Computed values

At the DFT-PBEsol level, Fe7Sn (space group I4/mmm) shows a transverse elastic wave velocity in the polycrystal of 2.989 km s⁻¹ and a Debye temperature (elastic) of 434.2 K.